Calculated properties

* Co2Pt3Ni3 in Pmmm, #47: MACE-MPA-0 (machine-learned potential) Voigt–Reuss–Hill shear modulus 97.00 GPa, Hill-averaged Young's modulus 254.0 GPa
* Si4C3Ge in Cm, #8, -4.5% uniaxial deformation along [100], cell otherwise fixed: DFT (PBEsol) electronic density of states near the Fermi level (within about 0.2 eV) 0.138 states/eV per atom, uniaxial tensile stress (negative in compression) -16.76 GPa
* cubic HgTe: DFT-LDA polycrystalline P-wave velocity 2.866 km/s, speed of sound (shear waves, polycrystal) 1.348 km/s, Debye temperature from elastic constants 140.4 K [observed: longitudinal speed of sound 2.76 km/s (298 K), Debye temperature 143 K (cubic)]
* Fe2Pt3Pd3 in P-4m2, #115: DFT (r2SCAN) magnetic moment per atom 1.18 μB per atom
* La3Si2N3O4 in Immm: DFT (PBE) formation energy -2.19 eV/atom
* TiRhNi2 in P63/mmc, #194: DFT (PBE) a 5.288 Å, lattice parameter c 12.61 Å
* CuCl in P4/nmm, #129: DFT (PBE) (remark: doubtful: it includes the strain energy of another functional's geometry) energy relative to the rock-salt phase -142.5 meV/atom
* LiNi2P in P-3c1: DFT (PBE) magnetic moment per atom 0.00 μB per atom